Calculated properties

## Pb₄SnSe₂Te₃ (R3̄m)
PBEsol results
remark: doubtful: the gap is so narrow that the bands may be inverted
hole effective mass m_h* harmonically averaged over directions: 0.081 m₀

## Mg2Hg3S5 (I-4m2)
rSCAN results
hole effective mass m_h* harmonically averaged over directions: 0.373 m₀

## WMoS₃Se, nanosheet, +1% uniaxial strain in its plane, at right angles to a shortest lattice vector
GFN1-xTB (tight binding) results
remark: doubtful
hole effective mass m_h* harmonically averaged over directions: 1.273 m₀

## Ca₂SnMg₂Se₅ (I4mm), on the lattice of Pb2SnMg2Se5
PBEsol results
remark: doubtful: the gap is so narrow that the bands may be inverted
hole effective mass m_h* harmonically averaged over directions: 0.107 m₀

## SiO₂ (P6₂22), -0.8% uniaxial strain along [0001]
GLLB-SC results
remark: doubtful
hole effective mass m_h* harmonically averaged over directions: 2.428 m₀

## NaLaIn₂I₆ (R3)
r2SCAN results
hole effective mass m_h* harmonically averaged over directions: 1.355 m₀

## Cs₂NaIrO₆ (Fm3̄m)
TASK results
remark: doubtful
hole effective mass m_h* harmonically averaged over directions: 5.557 m₀

## Mg₂Cu₄SiGeS₆Se₂ (Cm), at 20 GPa
WC results
hole effective mass m_h* harmonically averaged over directions: 0.526 m₀